First-principles data

According to DFT (r2SCAN), an O atom (bonded to 1 In, 1 Ga and 2 Zn; 2.68 Å from the defect) at interstitial H (charge +1; as a hydroxyl; nearest metals Zn at 2.3 Å, In at 2.5 Å, Zn at 2.6 Å, Ga at 2.6 Å and Zn at 2.8 Å) in amorphous InGaZnO$_4$ (remark: not checked against measurements; a learned potential made the glass; without the cell's charged background, about 0.2 eV higher per unit of positive charge; with the core hole its sign may differ) has an initial-state O 1s core-level binding energy shift relative to the O average in the defect-free film of 0.38 eV and a change in the atom's initial-state O 1s binding energy on introducing the defect of 0.01 eV.
According to r²SCAN+rVV10, one CO molecule in bond-switching model of amorphous SiO$_2$ at normal density (at one cell's bottleneck, in a ring of 7 Si and 7 O atoms, centred 2.18 Å from the nearest atom of the undisturbed glass, closest contact C to O 2.46 Å) (remark: the glass is a bond-switching model) has a jump distance of 6.9 Å, a Δr$_{max}$ of the glass atoms (initial to final state of the jump) of 0.1 Å, a saddle-point energy of that single hop relative to its higher-energy endpoint (lower-precision settings) of 1.08 eV and an E$_{TS}$ − E(deeper site) for that single hop at coarser settings of 1.24 eV.
According to hybrid DFT (HSE06), W on the Hf site in polar orthorhombic hafnium oxide [Pca2$_1$, No. 29] (in its lowest form at each charge) (remark: not checked against measurements) has a ΔE$_f$ (q = +2, E$_F$ = E$_{VBM}$) at a hydrostatic volume change ΔV/V$_0$ = -1.5% of -89 meV, a ΔE$_f$ (q = +2, E$_F$ = E$_{VBM}$) at a hydrostatic volume change ΔV/V$_0$ = +1.5% of 58 meV, a ΔE$_{form}$ (-2% biaxial strain, (001) plane, q = +2, E$_F$ at VBM) of -116 meV, a ΔE$_f$ (q = +2, E$_F$ = E$_{VBM}$) at -1% strain under uniaxial stress along [100] of 40 meV and a ΔE$_f$ (q = +2, E$_F$ = E$_{VBM}$) at +1% strain under uniaxial stress along [100] of -55 meV.
According to HSE06 (partly with r²SCAN force constants) + T-matrix and Boltzmann transport, Te on Ge's site in diamond-cubic Ge [Fd-3m] (charge +2, no free-carrier scattering, 1e20 defects/cm³) (remark: the same calculation in r2SCAN missed its lab check on dopants that give free carriers; from a small supercell, whose images affect the defect strongly) has a lattice thermal conductivity κ$_L$ at 300 K in the mass-only approximation for defect scattering of 56.1 W m-1 K-1 and a lattice thermal conductivity κ$_L$ at 300 K including only the force-constant perturbation of the defect of 55.3 W m-1 K-1.